Calculated properties

Formula & Space group & Case & Theory & Remark & Result \\
\hline
SiH$_2$Cl$_2$ adsorbate on RuSi(110) in the CsCl structure, terminated by both Ru and Si, carrying 12.3 preadsorbed O per nm² & - & 0.97 nm² cell & rev-vdW-DF2 & the surface itself rearranges; it may split as it lands; the layer has a lower arrangement that the search missed; the search may have missed a lower arrangement of the layer; may include a further rebuilding of the surface & Cl-Si bond length within the adsorbate 2.06 Å; Si-H bond length within the adsorbate 1.48 Å \\
CuAu-type InGaAs$_2$ & - & Te$_\text{As}$ defect, In and Ga in alternate (001) planes (the real alloy is mostly random), charge +1, atom: Ga with 3 As at 2.44 to 2.45 Å and 1 Te at 2.73 Å, 2.7 Å from the defect & r2SCAN ΔSCF & such values missed their lab check, which had only other elements; one k-point can split like atoms by about 0.3 eV & core-level Ga 2p binding-energy shift (relative to the perfect crystal) 0.44 eV; initial-state part of the Ga 2p shift (relative to the perfect crystal) 0.44 eV; final-state (screening) part of the Ga 2p shift (relative to the perfect crystal) 0.00 eV \\
single Ti adatom on a 1.5% biaxially stretched Ti(0001) surface & - & - & RPBE & not checked against measurements & hopping diffusion barrier in the easiest direction 0.064 eV \\
amorphous SiO2 with 1.4 free OH per nm² & - & reaction Si(Me2amd)* + H(Me2amd)(g) → Si(Me2amd)2* + H* (on O) (Me2amd = N,N'-dimethylacetamidinate) at a top Si atom (originally bonded to 4 O), 1.45 nm² cell & rev-vdW-DF2//r2SCAN+rVV10 & not checked against measurements; a state may be metastable; another Si also takes a fifth neighbour, which the equation doesn't show; one patch of a glass that a learned potential made; the site is in a strained three-membered ring; the surface is metastable, as it has a lower form & reaction energy of the ligand's uptake -0.22 eV \\
the reaction SiH4* → SiH3* + H* on Co/Si-terminated CoSi(100) precovered with 3.4 CO per nm² & - & 1.17 nm² cell & harmonic transition-state theory on r2SCAN+rVV10//rev-vdW-DF2 & the same calculation in rev-vdW-DF2 missed its lab check on clean surfaces' barriers; the slab's lower magnetic state isn't used & log10 of the backward rate constant in s⁻¹ (300 °C, per site at unit coverages) 8.7; log10 of the reaction probability per collision from the gas (300 °C, if the layer doesn't block it) 0.0 \\
a-Ga-Zn-O (cation ratio Ga:Zn = 2:1) & - & O atom (bonded to 2 Ga and 1 Zn; to 3 Ga and 1 Zn without the defect; 2.59 Å from the defect) at an O vacancy holding two H (charge +2; as one H on metal and a hydroxyl; the missing O was bonded to 2 Ga and 1 Zn; nearest metals Ga at 1.7 Å, Zn at 2.0 Å, Ga at 2.5 Å, Zn at 2.9 Å and Ga at 3.1 Å) & HSE06 on r2SCAN geometries & such values missed their lab check; a learned potential made the glass; includes a lasting rearrangement of the glass & quadrupole coupling C_Q of ¹⁷O 5.45 MHz \\
HF-induced Ti–N bond rupture in the oxidized titanium nitride surface model Ti(OH)$_3$-NHTi(OH)$_3$ under aqueous conditions & - & 3 further explicit waters, etchant at 1 mol/L, a path on which the metal first binds the new group & r2SCAN-D4/SMD//B3LYP-D4 & this method missed its lab check; no saddle was found, so a constrained structure stands in for it; includes the metal's uptake of water; the metal may hold too few waters; forms with a further bridge, which can be much lower, were left out & Gibbs energy of the second transition state relative to the separated reactants (Ti-N breaks, 25 °C) -46.6 kJ/mol \\
the reaction Mo(CH2CHCH2)Cp(CO)2* + O* → Mo(CH2CHCH2)Cp(CO)* + CO2* on Mo(321) precovered with 10.8 O per nm² & - & 1.67 nm² cell & optB88-vdW//rev-vdW-DF2 & the same calculation in rev-vdW-DF2 missed its lab check on clean surfaces' barriers; the barrier may be far too high, as the path may not begin at the reactant's lowest pose; the layer rearranges into a higher form than its reference, and a lower one may exist; the clean surface was searched harder than the layer; only an estimate, as no saddle converged; it binds differently on the clean surface; the clean surface's cell may differ in width & energy of the transition state less that on the clean surface, both relative to the gas 4.84 eV \\
OH-terminated m-ZrO$_2$(-111) (4.5 bridging OH nm⁻²) & - & O atom (bonded to C, and to Zr of the surface) of intact adsorbed CoCp(CO)2, coverage 0.75 per nm² & r2SCAN+rVV10 & - & bond length O-C 1.16 Å; bond length O-Zr (to the surface) 2.68 Å; height above the adsorbate-free surface's top heavy atom 1.4 Å \\
wurtzite GaN & P6$_3$mc & S$_\text{N}$-V$_\text{N}$ pair, charge +1, spin 1/2, about C1 symmetry, nucleus: Ga with 3 N at 1.95 to 1.96 Å and 1 Ga at 2.62 Å, 3.27 Å from the atom with the most spin & HSE & - & quadrupole coupling eQVzz/h of ⁶⁹Ga 31.2 MHz; field-gradient asymmetry η 0.07; net spin on the atom (in its Voronoi cell) 0.097 electrons; net s spin on the atom (in its PAW sphere) 0.021 electrons; net p spin on the atom (in its PAW sphere) 0.034 electrons; net d spin on the atom (in its PAW sphere) 0.012 electrons \\
amorphous In-Zn oxide (In:Zn = 2:1) & - & mean spectrum of 8 random O atoms, defect-free, quenched sample 6, 1 eV broadening, energy scale calibrated to ZnO's measured peak & r2SCAN with half a core hole & not checked against measurements; a learned potential made the glass & peak cross-section of the O K-edge absorption (1st of 2 peaks) 0.99 Mb; peak cross-section of the O K-edge absorption (2nd of 2 peaks) 0.91 Mb \\
a-In-Ga-O (cation ratio In:Ga = 2:1) & - & O atom (bonded to 1 In and 2 Ga; 2.94 Å from the defect) at interstitial H (charge -1; as H on metal; nearest metals In at 1.8 Å, In at 2.3 Å, Ga at 2.5 Å, In at 3.2 Å and Ga at 3.5 Å) & r²SCAN & not checked against measurements; a learned potential made the glass; usually not the lowest form at this charge; without the cell's charged background, about 0.2 eV higher per unit of positive charge; with the core hole its sign may differ & initial-state O 1s binding-energy shift (relative to its element's mean in the defect-free film) -0.25 eV; initial-state O 1s binding-energy shift (relative to the same atom without the defect) 0.01 eV \\
diamond cubic Si & Fd-3m & Au$_\text{Si}$-Na$_\text{i}$ pair, net spin 1 μB at charge +1 and 0 μB at charge 0 & HSE & the spin is unsure; from an extrapolated curve; such barriers missed their lab check, and real ones can be far lower & classical capture barrier from the configuration-coordinate curves (hole capture at charge 0) 0.05 eV \\
SiO$_2$ on (11-20) 4H-SiC & - & C atom (bonded to 3 Si at 1.77 to 1.78 Å; 2.1 Å from the defect's centre; 6.7 Å into the 4H-SiC from the other interface) at a Si vacancy (charge -3; spin moment 1 μB; 6.8 Å into the 4H-SiC from the interface) in a stack & r2SCAN ΔSCF on HSE06 geometries & atoms' shifts narrowly missed their lab check; one small model of the interface; the mean of any spin-split line & core-level C 1s binding-energy shift (relative to the mean line inside the 4H-SiC without the defect) -3.10 eV \\
theta-Al$_2$O$_3$ & - & Hf$_\text{Al}$-V$_\text{Al}$ pair, charge +1, spin 3/2, on the Al site with 4 O at a mean 1.77 Å and the Al site with 4 O at a mean 1.77 Å, about Cs symmetry, nucleus: Al with 6 O at 1.87 to 2.00 Å, 1.89 Å from the atom with the most spin, mean of 2 alike & r2SCAN on HSE06 geometries & the ground state is unsure & quadrupole coupling eQVzz/h of ²⁷Al 3.13 MHz; net spin on the atom (in its Voronoi cell) -0.006 electrons \\
V_O–N complex near the o-HfO$_2$(100)/a-SiO$_2$ interface & - & 0.3 Å into the orthorhombic HfO2 from interface 1 & HISS & one site in one model; includes a wider rearrangement of the stack; not checked against measurements & binding energy (positive if bound) relative to a free N atom (charge +2 before and after) 1.66 eV; binding energy (positive if bound) relative to a free N atom (charge +1 before and after) 4.24 eV \\
hydroxylated anatase TiO$_2$(001) slab with 4.7 terminally bound OH per nm² of surface & - & N atom (bonded to 2 C, and to Ti of the surface) of intact adsorbed pyridine, coverage 0.78 per nm² & r2SCAN ΔSCF on r2SCAN+rVV10 geometries & not checked against measurements; the real surface's full reconstruction is left out & core-level N 1s binding-energy shift (relative to N bonded to 2 C in gaseous pyridine) 0.42 eV; initial-state part of the N 1s shift (relative to N bonded to 2 C in gaseous pyridine) 2.02 eV; final-state (screening) part of the N 1s shift (relative to N bonded to 2 C in gaseous pyridine) -1.60 eV \\
HfZrO$_4$ & Pc & Sr$_\text{Hf}$-Ti$_\text{Hf}$ pair, an ordered alloy, in its lowest form at each charge & DD-r2SCAN & the pair may not be bound; not checked against measurements & relaxation volume (charge -3, Fermi level at the valence band top) 15.8 Å³; relaxation volume (charge -3, Fermi level at the conduction band bottom) 9.3 Å³ \\
baddeleyite-type HfO$_2$ & - & C$_\text{O}$-Zr$_\text{Hf}$ pair, charge +1, spin 1/2, on the O site with 3 Hf at a mean 2.08 Å, about C1 symmetry, nucleus: O with 1 C at 1.45 Å, 2 Hf at 2.21 Å and 1 Zr at 2.22 Å, 1.45 Å from the atom with the most spin & DD-PBE0 on HSE06 geometries & - & isotropic ¹⁷O hyperfine coupling a -10.7 MHz; axial ¹⁷O hyperfine coupling b (A∥ = a + 2b) -12.1 MHz; quadrupole coupling eQVzz/h of ¹⁷O -7.20 MHz; net spin on the atom (in its Voronoi cell) 0.074 electrons \\
aqueous dissociation ([Sn(NH$_2$OH)(H$_2$O)$_4$]^2+ = [Sn(NH$_2$OH)(OH)(H$_2$O)$_2$]^+ + H$_2$O + H^+) & - & ligand, in any protonation state: hydroxylamine & DLPNO-CCSD(T)/CBS//B3LYP-D4 plus ωB97M-V/SMD solvation with no outer waters and a literature proton hydration energy & the same calculation in ωB97M-V/SMD missed its lab check; the method's mean absolute error on like measurements is 4.4 log units & pKa at 25 °C -1.4 \\
a-In-Ga-O (cation ratio In:Ga = 1:1) & - & O atom (neighbours Ga at 1.87 Å (which has 4 O), Ga at 1.99 Å (5 O), In at 2.06 Å (4 O); 3.91 Å from the defect) at an O vacancy (charge 0; the missing O was bonded to 3 Ga; nearest metals Ga at 1.4 Å, Ga at 1.9 Å, Ga at 2.3 Å, In at 3.4 Å and Ga at 3.7 Å), 1 eV broadening, energy scale calibrated to ZnO's measured peak & r2SCAN with a full core hole & not checked against measurements; a learned potential made the glass & peak cross-section of the O K-edge absorption (1st of 5 peaks) 1.01 Mb; peak cross-section of the O K-edge absorption (2nd of 5 peaks) 0.74 Mb; peak cross-section of the O K-edge absorption (3rd of 5 peaks) 0.69 Mb; peak cross-section of the O K-edge absorption (4th of 5 peaks) 0.77 Mb; peak cross-section of the O K-edge absorption (5th of 5 peaks) 0.51 Mb \\
monoclinic Ga$_2$O$_3$ & - & Zn$_\text{Ga}$-Zr$_\text{Ga}$ pair, charge +1, spin 1/2, on the Ga site with 4 O at a mean 1.84 Å and the Ga site with 6 O at a mean 2.00 Å, about C1 symmetry, nucleus: Zn with 4 O at 1.90 to 1.98 Å, part of the defect, 1.98 Å from the atom with the most spin & r2SCAN on HSE06 geometries & the isotropic part lacks core polarization & isotropic ⁶⁷Zn hyperfine coupling a -11.5 MHz; axial ⁶⁷Zn hyperfine coupling b (A∥ = a + 2b) -1.84 MHz \\
P-4m2 InAlP$_2$ with 6.8×10²⁰ Si atoms/cm³ occupying 6.25% of the In positions & - & ordered alloy, periodic array of neutral dopants, at the undoped r2SCAN lattice, no spin-orbit coupling & r²SCAN & not checked against measurements & number of free electrons per dopant 1 \\
gaseous In(Me-amd) & - & name: (N,N'-dimethylacetamidinato)indium & binary-encounter-Bethe (BEB) theory on Hartree-Fock orbitals with an ωB97M-V threshold & not checked against measurements & electron-impact ionization rate coefficient (Maxwellian electrons, kT = 2 eV) 1.4e-15 m³/s; electron-impact ionization rate coefficient (Maxwellian electrons, kT = 3 eV) 7.3e-15 m³/s \\